Calculated properties

Calculations on PbVCSn (space group Pmm2, orthorhombic) with PBE yield a calculated density of 7.039 g/cm^3, a mean distance to the closest neighbouring atom of 2.253 angstrom, a lattice constant a of 3.185 angstrom, a length of lattice vector b of 3.349 angstrom, a c lattice constant of 8.602 angstrom and an average Pb-site bond length (2 nearest neighbors) of 2.973 angstrom. Calculations on RuSi (space group F-43m, cubic) with PBEsol (remark: doubtful: it includes the strain energy of another functional's geometry) yield an E_form of 0.43 eV per atom. As measured, RuSi (phase not stated) has a formation enthalpy of -84.098 kJ/mol. Calculations on Sn2MgTeO6 (space group Fm-3m, cubic) (using the MgPb2TeO6 cell parameters) with LDA yield a calculated minimum direct energy gap of 2.229 eV. With PBE+U, we obtain for Mn3Ba2NaO6 (space group Fmmm, orthorhombic) a maximum local spin moment of 3.410 μB. With B3LYP, we obtain for CdIn2Se4 (space group I-42m) a calculated band gap of 1.82 eV. Experiment gives CdIn2Se4 (α, P-42m) a band gap of 1.51 eV (indirect, absorption edge). With PBE, we obtain for WVO5 (space group Pmn21, orthorhombic) a net magnetization of 0.14 μ_B/atom. With LDA, we obtain for Pb3SeTe2 (space group P-3m1, trigonal) a cell volume per atom of 30.8 Å³ per atom. Calculations on ordered In0.2Al0.8P (space group R3m, rhombohedral) with PBEsol yield a calculated minimum direct energy gap of 1.962 eV.